Computed values

r²SCAN predicts that Y3Ir3Zn (Cmcm) has an unscreened free-electron (Drude) plasma energy of 2.85 eV, a minimum Drude plasma frequency over polarization directions of 2.33 eV, a lowest bulk plasmon energy of 12.68 eV, a Q_LSP (−ε′/ε″) at 633 nm of 0.09, a fraction of incident sunlight absorbed by an opaque specimen of 44 % and a visible light transmittance of a 10 nm film of 27 %. HSE06 gives Br4Cl2Ga2Zr (C2/m) a theoretical E_g^dir of 3.35 eV and a theoretical SOC-corrected band gap of 3.06 eV. r2SCAN+U predicts that FeO13Pb4Sb3 (R3m) has a ΔE_f of -1.6 eV atom⁻¹. r²SCAN gives AgO3Y (Pbcm) a valence-band separation E_v1 − E_v2 of 0.00 eV. r²SCAN gives HfNiZn2 (Cmcm) a Bader partial charge averaged over Hf sites of 1.56 e, a Bader partial charge averaged over Ni sites of -1.00 e and a Bader partial charge averaged over Zn sites of -0.28 e. r²SCAN gives Ag3Pt (Pm-3m) a lightness (L*) of 81, a CIELAB a* (+ red, − green) of 1, a b* value of 12 and a CIELAB chroma C* of 12. r2SCAN+rVV10 predicts that BrF2Y (R-3m) has a density of states effective mass for electrons of 1.9 m₀, an effective DOS N_c (T = 300 K) of 6.4e+19 cm^-3, an energy difference between the first and second conduction bands of 0.13 eV, a hole effective mass m_p* of 2.2 m₀, a density-of-states mass m_d* for holes of 5.0 m₀ and an effective density of states for holes at T = 300 K of 2.8e+20 cm^-3. r²SCAN predicts that Cu3SbS3 (P212121) has a valence-band separation E_v1 − E_v2 of 0.00 eV. r2SCAN+U gives Ba3F10Np (Cmcm) a distance to the convex hull of 0.0 meV per atom and a density ρ of 5.93 g/cm^3. r2SCAN+rVV10 gives PdS6Ta2 (C2/m) a stiffness matrix element C11 of 41.9 GPa, a stiffness matrix element C12 of 11.9 GPa, a stiffness matrix element C13 of 20.4 GPa, a stiffness matrix element C22 of 211 GPa, a stiffness matrix element C23 of 33.3 GPa and a stiffness matrix element C33 of 186 GPa. r²SCAN predicts that ordered CuGa0.5Al0.5 (Pmmn) has an electric field gradient V_zz at Cu of -0.67 ×10²¹ V/m², an EFG asymmetry parameter η at the Cu site of 0.40, a magnitude of the Cu quadrupole coupling constant of 3.56 MHz, a highest nuclear quadrupole resonance frequency of copper of 1.83 MHz, an electric field gradient V_zz at Ga of -2.14 ×10²¹ V/m² and an EFG asymmetry parameter η at the Ga site of 0.84. r²SCAN predicts that Pd13Ga5 (C2/m) has a mean atomic volume of 15 Å³ per atom.